Computed values

crystal  space group  case  method  result
Cd2PI  Pna2_1  -  Boltzmann equation in the hybrid HSE06  average phonon broadening relative to mode frequency at room temperature from the BTE with the HSE06 hybrid functional 10.50 %
Cd2PCl  I-42d  temperature: 300  Boltzmann equation in the hybrid HSE06  average phonon broadening relative to mode frequency at room temperature from the BTE with the HSE06 hybrid functional 24.07 %
orthorhombic CrVO4  Cmcm  temperature: 300  Boltzmann equation in the hybrid HSE06  average phonon broadening relative to mode frequency at room temperature from the BTE with the HSE06 hybrid functional 0.66 %; proportion of lattice thermal conductivity due to interband phonon tunnelling at room temperature (Boltzmann transport, HSE06) 0.88 %
CrMoF6  R-3  temperature: 300  Boltzmann equation in the hybrid HSE06  average phonon broadening relative to mode frequency at room temperature from the BTE with the HSE06 hybrid functional 2.07 %; proportion of lattice thermal conductivity due to interband phonon tunnelling at room temperature (Boltzmann transport, HSE06) 4.31 %
CuCmO2  R-3m  temperature: 300, grain: 50  Boltzmann equation in the hybrid HSE06  average phonon broadening relative to mode frequency at room temperature from the BTE with the HSE06 hybrid functional 3.08 %; proportion of lattice thermal conductivity due to interband phonon tunnelling at room temperature (Boltzmann transport, HSE06) 0.97 %
NiPd2O3  Cccm  temperature: 300  Boltzmann equation in the hybrid HSE06  average phonon broadening relative to mode frequency at room temperature from the BTE with the HSE06 hybrid functional 0.52 %; proportion of lattice thermal conductivity due to interband phonon tunnelling at room temperature (Boltzmann transport, HSE06) 0.94 %
CsCuO  Cmcm  temperature: 300  Boltzmann equation in the hybrid HSE06  average phonon broadening relative to mode frequency at room temperature from the BTE with the HSE06 hybrid functional 8.83 %
CuCdPt2O6  Cmmm  temperature: 300  Boltzmann equation in the hybrid HSE06  average phonon broadening relative to mode frequency at room temperature from the BTE with the HSE06 hybrid functional 0.65 %; proportion of lattice thermal conductivity due to interband phonon tunnelling at room temperature (Boltzmann transport, HSE06) 0.57 %
Ni(ClO3)2  P2_1/c  temperature: 300  Boltzmann equation in the hybrid HSE06  average phonon broadening relative to mode frequency at room temperature from the BTE with the HSE06 hybrid functional 3.68 %; proportion of lattice thermal conductivity due to interband phonon tunnelling at room temperature (Boltzmann transport, HSE06) 14.22 %
Co3Ga3O8  R-3m  temperature: 300  Boltzmann equation in the hybrid HSE06  average phonon broadening relative to mode frequency at room temperature from the BTE with the HSE06 hybrid functional 1.12 %; proportion of lattice thermal conductivity due to interband phonon tunnelling at room temperature (Boltzmann transport, HSE06) 1.45 %
SrCuPt2O6  Cmmm  temperature: 300  Boltzmann equation in the hybrid HSE06  average phonon broadening relative to mode frequency at room temperature from the BTE with the HSE06 hybrid functional 0.57 %; proportion of lattice thermal conductivity due to interband phonon tunnelling at room temperature (Boltzmann transport, HSE06) 0.42 %
HfV(BO3)2  R-3  temperature: 300, grain: 50  Boltzmann equation in the hybrid HSE06  average phonon broadening relative to mode frequency at room temperature from the BTE with the HSE06 hybrid functional 1.01 %; proportion of lattice thermal conductivity due to interband phonon tunnelling at room temperature (Boltzmann transport, HSE06) 1.93 %
Ni5Al6O14  C2/m  temperature: 300  Boltzmann equation in the hybrid HSE06  average phonon broadening relative to mode frequency at room temperature from the BTE with the HSE06 hybrid functional 1.20 %; proportion of lattice thermal conductivity due to interband phonon tunnelling at room temperature (Boltzmann transport, HSE06) 5.00 %
LiWOF4  P4/n  temperature: 300  Boltzmann equation in the hybrid HSE06  average phonon broadening relative to mode frequency at room temperature from the BTE with the HSE06 hybrid functional 7.75 %; proportion of lattice thermal conductivity due to interband phonon tunnelling at room temperature (Boltzmann transport, HSE06) 24.39 %